With r2SCAN, we obtain for HfZrAg6 (space group Pmm2) an average Bader volume of Hf of 14.6 Å³, an average Bader volume of Zr of 14.6 Å³ and an average Bader volume of Ag of 19.3 Å³.
Calculations on Zr2Fe2Co15 (space group R-3m) with r2SCAN yield an average Bader volume of Zr of 13.8 Å³, an average Bader volume of Fe of 11.3 Å³ and an average Bader volume of Co of 12.0 Å³.
With r²SCAN+rVV10, we obtain for plutonium tribromide (space group C2/m) an average Bader volume of Pu of 20.5 Å³ and an average Bader volume of Br of 32.6 Å³.
Calculations on Rb2ThCl4F2 (space group C2/m) with r²SCAN+rVV10 yield an average Bader volume of Rb of 27.6 Å³, an average Bader volume of Th of 19.6 Å³, an average Bader volume of Cl of 33.1 Å³ and an average Bader volume of F of 18.2 Å³.
With r2SCAN, we obtain for Cu2SiSe3 (space group Cmc21) an average Bader volume of Cu of 15.0 Å³, an average Bader volume of Si of 9.9 Å³ and an average Bader volume of Se of 28.1 Å³.
Calculations on C10H6Br4Cl2CoN2 (space group P-4b2) with r²SCAN+rVV10 yield an average Bader volume of Co of 10.4 Å³, an average Bader volume of C of 9.6 Å³, an average Bader volume of N of 12.5 Å³, an average Bader volume of H of 5.3 Å³, an average Bader volume of Br of 32.1 Å³ and an average Bader volume of Cl of 27.5 Å³.
Calculations on Cs2SrBr2Cl2 (space group I4/mmm) with r²SCAN+rVV10 yield an average Bader volume of Cs of 41.3 Å³, an average Bader volume of Sr of 17.8 Å³, an average Bader volume of Br of 48.9 Å³ and an average Bader volume of Cl of 34.8 Å³.
Calculations on YAgSnS3 (space group Pnma) with r2SCAN yield an average Bader volume of Ag of 20.8 Å³, an average Bader volume of Y of 15.4 Å³, an average Bader volume of Sn of 23.8 Å³ and an average Bader volume of S of 27.1 Å³.
With r2SCAN, we obtain for Hf2TiCu (space group P4/mmm) an average Bader volume of Hf of 20.0 Å³, an average Bader volume of Ti of 14.5 Å³ and an average Bader volume of Cu of 18.3 Å³.
With r²SCAN+U, we obtain for NaUO3 (space group Pnma) an average Bader volume of Na of 8.6 Å³, an average Bader volume of U of 15.5 Å³ and an average Bader volume of O of 15.5 Å³.
With r2SCAN, we obtain for Ba3Ag2PuO9 (space group P-3m1) an average Bader volume of Ag of 12.9 Å³, an average Bader volume of Ba of 23.2 Å³, an average Bader volume of Pu of 12.6 Å³ and an average Bader volume of O of 13.2 Å³.
With r2SCAN, we obtain for HfNbBi (space group C2/m) an average Bader volume of Hf of 18.9 Å³, an average Bader volume of Nb of 19.8 Å³ and an average Bader volume of Bi of 32.0 Å³.
With r2SCAN, we obtain for SrNb2As2 (space group I4/mmm) an average Bader volume of Sr of 19.3 Å³, an average Bader volume of Nb of 17.6 Å³ and an average Bader volume of As of 28.3 Å³.
With r2SCAN, we obtain for MgRu4Si3 (space group P4/mmm) an average Bader volume of Mg of 4.5 Å³, an average Bader volume of Ru of 16.5 Å³ and an average Bader volume of Si of 10.3 Å³.
Calculations on Mg4CoZn (space group I4/mcm) with r2SCAN yield an average Bader volume of Mg of 9.3 Å³, an average Bader volume of Co of 39.5 Å³ and an average Bader volume of Zn of 35.1 Å³.
Calculations on BaMgSe2 (space group Cmcm) with r²SCAN+rVV10 yield an average Bader volume of Ba of 27.9 Å³, an average Bader volume of Mg of 6.6 Å³ and an average Bader volume of Se of 41.5 Å³.